With r²SCAN, we obtain for wurtzite-stannite Cu2MnS4Si a lowest zone-centre optical mode frequency of 61 cm-1.

Calculations on LaMgO6RuSr [P21, #4] with r²SCAN yield a lowest zone-centre optical mode frequency of 78 cm-1.

Calculations on CuCr2O4 [I41/amd] with r²SCAN+U yield a lowest zone-centre optical mode frequency of 50 cm-1.

Calculations on inverse spinel nickel ferrite [Imma, #74] with r²SCAN+U yield a lowest zone-centre optical mode frequency of 149 cm-1.

Calculations on monoclinic Gd2MoO6 with r²SCAN yield a lowest zone-centre optical mode frequency of 74 cm-1.

With r²SCAN+U, we obtain for Sr2NiWO6 (strontium nickel tungstate) [I4/m, #87] a lowest zone-centre optical mode frequency of 26 cm-1.

With r²SCAN+rVV10, we obtain for AsO5P [P212121, #19] a lowest zone-centre optical mode frequency of 51 cm-1 and a wavenumber of the highest vibrational mode at the Brillouin zone center with TO–LO splitting of 1184 cm-1.

Calculations on LiCoPO4 (lithium cobalt phosphate) [Cc, #9] with r²SCAN+U yield a lowest zone-centre optical mode frequency of 88 cm-1.